Se2 Te1 Zr1 (P2_1/m), temperature: 300
functional: Boltzmann equation in r2SCAN+rVV10
mean phonon Γ/ω at 300 K (r2SCAN BTE): 1.70 %
off-diagonal fraction κOD/κL at 300 K (BTE, r2SCAN): 2.00 %

Mg6 N3 P1 (Ia-3), temperature: 300
functional: Boltzmann equation in r2SCAN
mean phonon Γ/ω at 300 K (r2SCAN BTE): 9.31 %

Be2 P2 Yb1 (P-3m1), temperature: 300, grain: 50
functional: Boltzmann equation in r2SCAN+rVV10
mean phonon Γ/ω at 300 K (r2SCAN BTE): 0.76 %
off-diagonal fraction κOD/κL at 300 K (BTE, r2SCAN): 0.49 %

Ca1 K1 O4 V1 (Pna2_1), temperature: 300
functional: Boltzmann equation in r2SCAN
mean phonon Γ/ω at 300 K (r2SCAN BTE): 14.66 %

gadolinium sesquioxide (Ia-3), temperature: 300
functional: Boltzmann equation in r2SCAN
mean phonon Γ/ω at 300 K (r2SCAN BTE): 1.53 %

caesium auride (Fm-3m), temperature: 300
functional: Boltzmann equation in r2SCAN+rVV10
mean phonon Γ/ω at 300 K (r2SCAN BTE): 6.80 %

Mn1 Po1 (F-43m), temperature: 300
functional: Boltzmann equation in r2SCAN+rVV10
mean phonon Γ/ω at 300 K (r2SCAN BTE): 2.09 %
off-diagonal fraction κOD/κL at 300 K (BTE, r2SCAN): 1.27 %

Mg2 Mn3 O8 (C2/m), temperature: 300
functional: Boltzmann equation in r2SCAN
mean phonon Γ/ω at 300 K (r2SCAN BTE): 1.10 %
off-diagonal fraction κOD/κL at 300 K (BTE, r2SCAN): 2.00 %

As2 O9 Sb2 Tl2 (P2_1/c), temperature: 300
functional: Boltzmann equation in r2SCAN
mean phonon Γ/ω at 300 K (r2SCAN BTE): 9.20 %

Cu1 S1 Tl1 (P4/nmm), temperature: 300
functional: Boltzmann equation in r2SCAN+rVV10
mean phonon Γ/ω at 300 K (r2SCAN BTE): 20.07 %

HfWRe2N6 (Amm2), temperature: 300
functional: Boltzmann equation in r2SCAN
mean phonon Γ/ω at 300 K (r2SCAN BTE): 0.34 %
off-diagonal fraction κOD/κL at 300 K (BTE, r2SCAN): 0.42 %

indium mononitride, temperature: 300, grain: 20
functional: Boltzmann equation in r2SCAN+rVV10
mean phonon Γ/ω at 300 K (r2SCAN BTE): 0.22 %
off-diagonal fraction κOD/κL at 300 K (BTE, r2SCAN): 0.04 %